hexagonal Cu4Sr3K (P-6m2, No. 187) by r2SCAN meta-GGA -> net magnetic moment 0.00 μB per atom
tetragonal ditantalum boride (I4/m, No. 87) by r2SCAN meta-GGA -> net magnetic moment 0.00 μB per atom
orthorhombic RbSbClF5 (Cmcm, No. 63) by r2SCAN meta-GGA -> net magnetic moment 0.00 μB per atom
Rb3TbCl6 (R3) by r2SCAN meta-GGA (remark: 4f moments left out) -> net magnetic moment 0.00 μB per atom
monoclinic NbRbSeS2 (Cc, No. 9) by r²SCAN+rVV10 -> net magnetic moment 0.00 μB per atom
orthorhombic GaAuY (Pnma, No. 62) by DFT (PBE) -> net magnetic moment 0.00 μB per atom
RbZnSb (P63/mmc) by r²SCAN+rVV10 -> net magnetic moment 0.00 μB per atom
monoclinic Sr2NaSbS4 (Cm, No. 8) by r²SCAN+rVV10 -> net magnetic moment 0.00 μB per atom
CdSnP2Se6 (P21) by r2SCAN meta-GGA -> net magnetic moment 0.00 μB per atom
BaPd5 (P6/mmm) by r2SCAN meta-GGA -> net magnetic moment 0.00 μB per atom
rhombohedral GaPtRh3Si3 (R3, No. 146) by DFT (PBE) -> net magnetic moment 0.00 μB per atom
rhombohedral HgCa6SI6Br6 (R-3, No. 148) by r2SCAN meta-GGA -> net magnetic moment 0.00 μB per atom
orthorhombic lutetium disilicide (Cmcm, No. 63) by r2SCAN meta-GGA -> net magnetic moment 0.00 μB per atom
cubic BiCs3F6 (Fm-3m, No. 225) by r²SCAN+rVV10 -> net magnetic moment 0.00 μB per atom
tetragonal Al4La (I4/mmm, No. 139) by r2SCAN meta-GGA -> net magnetic moment 0.00 μB per atom
orthorhombic AlScGe (Cmcm, No. 63) by r2SCAN meta-GGA -> net magnetic moment 0.00 μB per atom
cubic FeYLiH6 (F-43m, No. 216) by r2SCAN meta-GGA -> net magnetic moment 0.00 μB per atom
PbCu2O2 (C2/c) by r2SCAN meta-GGA -> net magnetic moment 0.00 μB per atom
Hf2ClF7 (Pm) by rev-vdW-DF2 -> net magnetic moment 0.00 μB per atom
tetragonal Al6Ga5 (I4/mmm, No. 139) by r2SCAN meta-GGA -> net magnetic moment 0.00 μB per atom
orthorhombic AcSrO2I (Cmcm, No. 63) by HSE06 hybrid DFT -> net magnetic moment 0.00 μB per atom
orthorhombic Bi2AgSrO6 (Cmmm, No. 65) by DFT (PBEsol) -> net magnetic moment 0.00 μB per atom
hexagonal Ni3SrGe2 (P63/mmc, No. 194) by r²SCAN+rVV10 -> net magnetic moment 0.00 μB per atom
Na2LiCu3Se3 (Imm2) by HSE06 hybrid DFT -> net magnetic moment 0.00 μB per atom